First-principles data

| Compound | System | Functional | Remark | Result |
|---|---|---|---|---|
| a-InGaZnO4 (cooling rate 3 K/ps) | Zn atom (bonded to 4 O; 2.32 Å from the defect) at interstitial H (charge -1; as a hydroxyl; nearest metals Zn at 2.3 Å, Zn at 2.6 Å, Zn at 2.6 Å, In at 2.7 Å and Zn at 2.9 Å) | HSE06 on r²SCAN geometries | such values missed their lab check; a learned potential made the glass; metals trap two of the electrons, and in HSE06 such forms are almost never as stable as charge +1; includes a lasting rearrangement of the glass | zinc-67 quadrupolar coupling C_Q 11.4 MHz |
| amorphous oxide with a metal composition of In:Ga:Zn = 1:3:6 | Zn atom (bonded to 4 O; 2.63 Å from the defect) at interstitial H (charge -1; as H on metal; nearest metals Ga at 1.6 Å, Ga at 2.3 Å, Zn at 2.6 Å, Zn at 3.1 Å and Zn at 3.3 Å) | r2SCAN | such values missed their lab check; a learned potential made the glass; usually not the lowest form at this charge | zinc-67 quadrupolar coupling C_Q -17.3 MHz; η (EFG) 0.89 |
| In-Zn-O in the amorphous phase (In:Zn at. ratio 1:3) | Zn atom (bonded to 4 O at 1.88 to 2.12 Å), pristine structure from quench run 3 | HSE06 on r²SCAN geometries | such values missed their lab check; a learned potential made the glass | zinc-67 quadrupolar coupling C_Q 35.6 MHz |
| Ga-Zn-O in the amorphous phase (Ga:Zn at. ratio 1:2) | Zn atom (bonded to 4 O at 1.89 to 2.04 Å), pristine structure from quench run 1 | r2SCAN | such values missed their lab check; a learned potential made the glass | zinc-67 quadrupolar coupling C_Q 22.2 MHz; η (EFG) 0.39 |
| amorphous oxide with a metal composition of In:Ga:Zn = 5:1:6 | Zn atom (bonded to 4 O; to 5 O without the defect; 3.64 Å from the defect) at an O vacancy holding two H (charge 0; as two H on metals; the missing O was bonded to 2 In and 1 Ga; nearest metals Ga at 1.8 Å, In at 2.1 Å, Zn at 3.0 Å, In at 3.2 Å and Zn at 3.4 Å) | LAK on r²SCAN geometries | such values missed their lab check; a learned potential made the glass; includes a lasting rearrangement of the glass | zinc-67 quadrupolar coupling C_Q 19.0 MHz |
| amorphous In-Ga-Zn oxide (In:Ga:Zn = 1:1:4) | Zn atom (bonded to 4 O; 2.63 Å from the defect) at interstitial H (charge -1; as H on metal; nearest metals Zn at 1.7 Å, Zn at 1.8 Å, Zn at 2.4 Å, Zn at 2.6 Å and Zn at 2.6 Å) | LAK on r²SCAN geometries | such values missed their lab check; a learned potential made the glass; usually not the lowest form at this charge | zinc-67 quadrupolar coupling C_Q -15.2 MHz |
| In-Zn-O in the amorphous phase (In:Zn at. ratio 1:5) | Zn atom (bonded to 4 O; 2.74 Å from the defect) at interstitial H (charge +1; as a hydroxyl; nearest metals Zn at 2.4 Å, Zn at 2.4 Å, Zn at 2.6 Å, Zn at 2.7 Å and Zn at 2.7 Å) | LAK on r²SCAN geometries | such values missed their lab check; a learned potential made the glass | zinc-67 quadrupolar coupling C_Q 28.7 MHz |
| amorphous oxide with a metal composition of In:Ga:Zn = 2:2:1 | Zn atom (bonded to 4 O; 2.75 Å from the defect) at interstitial H (charge -1; as H on metal; nearest metals Ga at 1.7 Å, Zn at 1.8 Å, Zn at 2.7 Å, Ga at 3.0 Å and Ga at 3.1 Å) | LAK on r²SCAN geometries | such values missed their lab check; a learned potential made the glass; usually not the lowest form at this charge; the sign means little, as η is near 1 | zinc-67 quadrupolar coupling C_Q -16.3 MHz |
| amorphous oxide with a metal composition of In:Ga:Zn = 4:2:3 | Zn atom (bonded to 4 O at 1.93 to 2.00 Å), pristine structure from quench run 6 | HSE06 on r²SCAN geometries | such values missed their lab check; a learned potential made the glass | zinc-67 quadrupolar coupling C_Q 14.3 MHz |
| amorphous In-Ga-Zn oxide (In:Ga:Zn = 1:1:2) | Zn atom (bonded to 4 O at 1.83 to 2.21 Å), defect-free, quenched sample 1 | r2SCAN | such values missed their lab check; a learned potential made the glass | zinc-67 quadrupolar coupling C_Q -35.1 MHz; η (EFG) 0.85 |
| amorphous oxide with a metal composition of In:Ga:Zn = 1:2:1 | Zn atom (bonded to 4 O; 3.49 Å from the defect) at an O vacancy holding one H (charge -1; as H on metal; the missing O was bonded to 1 In, 1 Ga and 1 Zn; nearest metals In at 2.0 Å, Zn at 2.1 Å, Ga at 2.6 Å, Ga at 3.2 Å and Zn at 3.5 Å) | LAK on r²SCAN geometries | such values missed their lab check; a learned potential made the glass; metals trap two of the electrons, and in HSE06 such forms are almost never as stable as charge +1; includes a lasting rearrangement of the glass | zinc-67 quadrupolar coupling C_Q 18.1 MHz |
| amorphous oxide with a metal composition of In:Ga:Zn = 1:3:2 | Zn atom (bonded to 4 O at 1.92 to 2.16 Å), pristine structure from quench run 5 | r²SCAN with semicore states | such values missed their lab check; a learned potential made the glass | zinc-67 quadrupolar coupling C_Q 24.6 MHz |
| amorphous oxide with a metal composition of In:Ga:Zn = 2:3:1 | Zn atom (bonded to 4 O at 1.96 to 1.99 Å), pristine structure from quench run 2 | HSE06 on r²SCAN geometries | such values missed their lab check; a learned potential made the glass | zinc-67 quadrupolar coupling C_Q -20.2 MHz |
| In-Zn-O in the amorphous phase (In:Zn at. ratio 2:1) | Zn atom (neighbours O at 1.85, 1.92, 2.01 and 2.48 Å; nearest metal Zn at 2.98 Å; 1.92 Å from the defect) at an O vacancy (charge +2; the missing O was bonded to 3 In and 1 Zn; nearest metals Zn at 1.9 Å, In at 2.3 Å, In at 2.6 Å, In at 2.7 Å and In at 3.2 Å) | HSE06 on r²SCAN geometries | such values missed their lab check; a learned potential made the glass | zinc-67 quadrupolar coupling C_Q 47.8 MHz; η (EFG) 0.64 |
| In-Zn-O in the amorphous phase (In:Zn at. ratio 1:1) | Zn atom (bonded to 4 O; 3.26 Å from the defect) at an O vacancy (charge 0; the missing O was bonded to 3 In and 1 Zn; nearest metals Zn at 1.9 Å, In at 2.1 Å, In at 2.2 Å, In at 2.7 Å and Zn at 3.3 Å) | r2SCAN | such values missed their lab check; a learned potential made the glass; the structure isn't a minimum in HSE06; it may ionize in a larger cell | zinc-67 quadrupolar coupling C_Q -16.8 MHz; η (EFG) 0.55 |
| In-Zn-O in the amorphous phase (In:Zn at. ratio 1:2) | Zn atom (neighbours O at 1.88, 1.98 and 2.01 Å; H at 1.68 Å; nearest metal Zn at 2.88 Å; 1.68 Å from the defect) at an O vacancy holding two H (charge 0; as two H on metals; the missing O was bonded to 4 In; nearest metals In at 2.3 Å, In at 2.6 Å, In at 2.6 Å, In at 2.8 Å and Zn at 3.0 Å) | r2SCAN | such values missed their lab check; a learned potential made the glass | zinc-67 quadrupolar coupling C_Q 14.4 MHz; η (EFG) 0.68 |